compound, case, theory, remark, result
an interstitial O2 molecule in amorphous Ga-Zn oxide (Ga:Zn = 1:2), "at a site beside a void where it rests at charge 0 as a triplet O2 molecule, with O bonded to Zn at 2.46 Å, and O bonded to Zn at 2.36 Å", HSE06 (relaxed in HSE06), "a learned potential made the glass; not checked against measurements, and a related check on crystals missed; one site in one model", (0/−2) charge transition level below the CBM 0.93 eV; (0/−1) charge transition level below the CBM 1.19 eV; (−1/−2) charge transition level below the CBM 0.67 eV
(100) surface of Si0.5Ge0.5 in the 2×1 reconstruction with one H at each end of every dimer, "etch step (*Ge)2(*SiH)Ge• + SF4(g) → (*Ge)2(*SiH)GeF + SF3(g) (the dangling bond taking F from SF4), 1.22 nm² surface cell", HSE06-D3(BJ)//r2SCAN+rVV10, "a structure isn't fully relaxed; its k-points omit Γ, so the gap may be too wide; one random arrangement of the alloy", "calculated electronic gap of the thin product slab (surface states included, no gas-phase products present) 2.04 eV; highest occupied eigenvalue of the reacted slab, referenced to the vacuum level, with no gas-phase products present -5.59 eV; E_LUMO − E_vac of the slab (after the step, any gaseous product desorbed) -3.55 eV"
aqueous-phase acidic hydrolysis of the silicon–nitrogen bond by H3O⁺ in silicon nitride modeled as the SiF3-NHSiH3 cluster, "1 extra explicit H2O, 1 M etchant, associative mechanism", B3LYP-D4/C-PCM, this method missed its lab check; with so few waters the barrier may be far off; ωB97M-V's Si-N barriers are far below those from measured etch rates, free-energy increase ΔG at 25 °C between the two states identified by ωB97M-V as setting the barrier 52.8 kJ mol⁻¹
the aqueous cleavage of the Si-O bond of Si(NH2)(OH)2-OSiH3 (a cluster model of silicon oxynitride) by HF2⁻ with NH4⁺, "3 further explicit waters, etchant at 1 mol/L, its parts already together, associative path", B3LYP-D4/C-PCM, "this method missed its lab check; probably overstates the barrier, as another protonated group would leave first; a lower path may exist", free-energy increase ΔG at 25 °C between the two states identified by ωB97M-V as setting the barrier 71.6 kJ mol⁻¹